Computed values

Within MS-PBEl, a neutral sulfur-on-indium antisite (S_In) in Sc4InC2S (space group P-6m2) (32-atom cell, μ_i = μ_i(pure element)) (remark: doubtful: it includes the strain energy of another functional's geometry) is found to have a defect formation enthalpy ΔH_f of -0.86 eV.

A neutral Sb interstitial in Ga4AsSb3 (space group Cm) (32-atom cell, from the pure elements) was studied in r2SCAN+D3(BJ) (remark: doubtful: it includes the strain energy of another functional's geometry), where its defect formation enthalpy ΔH_f equals 3.43 eV.